Computed values

Task: estimate the r2SCAN result for S-for-Si substitution at the (111) twin boundary of MnP-structure NiSi (0.88 at/nm² of solute) (remark: not checked against measurements).
Answer: energy of segregation from the same kind of site in bulk NiSi to the most stable site (negative if bound) -0.56 eV